Simulation summary

BaSrSn$_{2}$O$_{4}$ (Pmm2, orthorhombic) by r2SCAN0 (remark: doubtful: it includes the strain energy of another functional's geometry) => energy of mixing from SrSnO2 and BaSnO2 in the Pmmn structure 15.64 meV/atom